1. HfCl4 adsorbed on Ge(100)-(2×1), with one H on each dimer atom, coverage 0.78 per nm², intact: r2SCAN+rVV10 adsorbate net charge from Bader analysis -0.08 e, vacuum energy level shift on adsorption 0.38 eV